When cubic BaTiO$_3$ (compare: structure) is calculated with DFT-LDA, the calculated LDA band gap is 1.82 eV. Experiment gives BaTiO3 (Pm-3m) a band gap of 3.41 eV (thermal gap from high-temperature equilibrium conductivity (above 600 C), conductivity minimum vs PO2).
We ran DFT-LDA on β-Li3N [P63/mmc] (compare: structure) and found that its calculated LDA band gap is 1.17 eV. When Li3N (P6/mmm) is measured, the band gap is 2.2 eV (300 K).
We ran DFT-LDA on CaSn3 [Pm-3m] (compare: mixture) and found that its calculated LDA band gap is 0.00 eV.